First-principles data

interstitial Cl in amorphous In-Zn oxide (In:Zn = 2:1), mean over sites
functional: DD-PBE0 + transition-state theory with r²SCAN prefactors
remark: a learned potential made the glass; not checked against measurements; a lower hop is often missed; one hop doesn't show how mobile it is
log₁₀(k/s⁻¹) for the lowest-barrier Cl hop to another site, q = -1, 100 °C: -5.9
log₁₀(k/s⁻¹) for the lowest-barrier Cl hop to another site, q = -1, 250 °C: -0.6
log₁₀(k/s⁻¹) for the lowest-barrier Cl hop to another site, q = -1, 400 °C: 2.4

amorphous In-Ga-Zn oxide (In:Ga:Zn = 2:1:2), O atom (bonded to 1 In and 3 Zn; 3.32 Å from the defect) at interstitial H (charge +1; as a hydroxyl; nearest metals Zn at 2.4 Å, In at 2.7 Å, In at 2.7 Å, In at 2.8 Å and Zn at 2.9 Å)
functional: r²SCAN
remark: not checked against measurements; a learned potential made the glass; without the cell's charged background, about 0.2 eV higher per unit of positive charge; with the core hole its sign may differ
initial-state O 1s core-level shift (CLS) from the mean O binding energy in the defect-free film: 0.47 eV
O 1s BE shift (initial state only, same atom, defective minus pristine): -0.01 eV